Q: What does one-shot HSE06 on r2SCAN+rVV10 orbitals and geometries give for a free-standing HfO2 slab (parent phase: non-polar orthorhombic Pbcn, orientation: (001), cation layers: 6) (indexed on a 4.9 × 5.7 × 5.2 Å cell, with 2 H2O taken up on each face per 28 Å² cell) (remark: not checked against measurements)?
A: The energy measured from the monoclinic (P21/c) bulk and a reservoir of free H2O at 0 K is 23.9 meV per cation and the energy of the uncleaved crystal above the bulk monoclinic phase (space group P21/c) is 65.4 meV per cation.

Q: What does PBEsol on r2SCAN+rVV10 geometries give for a free-standing (010) film of 6 cation layers cut from antipolar orthorhombic (Pbca) ZrO2 (indexed on a 10.1 × 5.3 × 5.1 Å cell, with 2 H2O taken up on each face per 51 Å² cell) (remark: not checked against measurements)?
A: The energy measured from the monoclinic (P21/c) bulk and a reservoir of free H2O at 0 K is 138.1 meV per cation and the energy of the uncleaved crystal above the bulk monoclinic phase (space group P21/c) is 41.0 meV per cation.

Q: What does PBEsol on r2SCAN+rVV10 geometries give for a slab model of the monoclinic Hf0.5Zr0.5O2 (110) surface (P21/c, free-standing, 8 cation layers) (Hf and Zr in alternate planes, with 4 H2O taken up on each face per 38 Å² cell) (remark: not checked against measurements)?
A: The energy measured from the monoclinic (P21/c) bulk and a reservoir of free H2O at 0 K is -209.5 meV per cation and the energy of the uncleaved crystal above the bulk monoclinic phase (space group P21/c) is 0.1 meV per cation.